Simulation summary

1. orthorhombic AgSrBa2(100) surface (Pnma, #62), 12.7 Å film: r2SCAN meta-GGA ⟨dNN⟩ 3.321 Å, distance between the top and bottom atomic planes of the slab 11.71 Å, shortest interatomic distance 3.141 Å